Computed values

r²SCAN run on Hf₂FeIr in No. 225 finished: magnetic moment = 0.26 μB/atom
r²SCAN run on CaAg₄In₂ in No. 166 finished: 3d-projected local density of states at the Fermi level per eV per calcium atom = 0.40, 4d-projected local density of states at the Fermi level per eV per silver atom = 0.049, 5s-projected local density of states at the Fermi level per eV per indium atom = 0.052, 5p-projected local density of states at the Fermi level per eV per indium atom = 0.66
r2SCAN+U+rVV10 shifted to the HSE06 gap run on CsCrPuCl₆ in No. 5 finished: long-wavelength limit of the optical refractive index n_∞ = 1.65, ε_∞ = 2.71, refractive index at 589 nm = 1.67, birefringence Δn at long wavelengths = 0.042, birefringence (λ = 589 nm) = 0.052, Abbe number (ν_d) = 31
r2SCAN+rVV10 run on La₃ZnO in No. 63 finished: mean Bader effective charge Q_B of La = 0.98 e, mean Bader effective charge Q_B of Zn = -1.49 e, mean Bader effective charge Q_B of O = -1.45 e